DFT results

When a surface O atom (bonded to Si, and to W of the adsorbate; 0.1 Å above the adsorbate-free surface's top heavy atom) beside the adsorbed product of the step O-WF5* + BEt3 → O-WEtF4* + BEt2F (earlier: WF6 binds at O-H and loses F as HF) on (101) surface of α-cristobalite SiO2 with a single-silanol density of 4.9 nm⁻² (surface coverage 0.61 nm⁻²) is calculated with r2SCAN+rVV10 (remark: the product may have lower forms), the O–Si bond length is 1.65 Å and the substrate–adsorbate bond distance d(O–W) is 1.83 Å.